DFT results

Task: estimate the CAM-B3LYP result for ordered In0.75Al0.25As0.5Sb0.5 in No. 115.
Answer: calculated smallest direct gap 2.885 eV

Q: What does HSE give for Cu3AgAl4O8 in No. 166 (remark: doubtful)?
A: The hole mass (harmonic mean over directions) is 1.038 m_e.

Q: What does GW (G0W0@PBEsol) give for TiSi2O6 in C2?
A: The calculated smallest direct gap is 7.370 eV.

Q: What does GGA-PBEsol give for Rb2CaMgSb2 in No. 115 (-0.5% [001] uniaxial strain)?
A: The volume is 36.2 Å³/atom.

Q: What does GGA-PBEsol give for NaO2Br in No. 15 (fixed NaO2Cl cell)?
A: The mean distance to the nearest neighbour is 1.900 Å and the mean distance from the Br site to its 2 nearest neighbours is 1.746 Å.

Q: What does r2SCAN+D3(BJ) give for ordered Ta3Te1.5S0.5 in No. 38?
A: The longest distance from Ta to its first shell of neighbours is 3.414 Å.

Task: estimate the rVV10 result for MgZn2Cl6 in No. 12 (biaxially strained by -0.75% in the (001) plane).
Answer: energy relative to the unstrained cell 0.465 meV/atom and mean in-plane stress, positive in tension -0.429 GPa

Q: What does GGA-PBEsol give for TaCrFe4 in No. 164 (fixed TaMoFe4 cell) (remark: doubtful)?
A: The net moment is 0.55 μB/atom.

Task: estimate the GGA-PBEsol result for magnesium germanium nitride in No. 8 (remark: doubtful).
Answer: hole mass (harmonic mean over directions) 1.335 m_e

Task: estimate the HSE06+D3 result for scandium oxyiodide in No. 12 (biaxially strained by -2% in the (100) plane).
Answer: longest distance from I to its first shell of neighbours 4.370 Å and strain normal to the (100) plane 1.038 %

Task: estimate the HSE06+D3(BJ) result for Hf2VSSe5 in No. 156 (remark: doubtful: it includes the strain energy of another functional's geometry).
Answer: energy of formation -1.30 eV/atom

Q: What does GGA-PBEsol give for MnP-type tungsten monophosphide in No. 62 (+0.75% [010] uniaxial strain)?
A: The density of states within about 0.2 eV of the Fermi level is 0.397 states/eV per atom, the energy relative to the unstrained cell is 0.624 meV/atom and the uniaxial stress, positive in tension is 1.961 GPa.

Task: estimate the MACE-MPA-0 (machine-learned potential) result for Co2Si3 in No. 116.
Answer: volume 11.8 Å³/atom

Task: estimate the HSE06+D3 result for tetragonal CHN in No. 107 (P = 1 GPa).
Answer: calculated band gap 8.14 eV

Task: estimate the PET-OMat-S (machine-learned potential) result for Fe6PdPt3Ni4 in No. 1.
Answer: volume 12.7 Å³/atom

Task: estimate the r2SCAN+rVV10 result for silver gallium disulfide in No. 156 (fixed AgAlS2 cell).
Answer: calculated band gap 1.19 eV
In experiments on unstrained AgGaS2 (I-42d), the band gap is 2.67 eV.